{"compound": "ZnCd₃SeS₂Te", "space_group": "#8", "method": "r2SCAN+D3(BJ)-ATM", "ΔH_mix relative to Zn₄SeS₂Te (Cm) and Cd₄SeS₂Te (Cm) [meV/atom]": 27.76}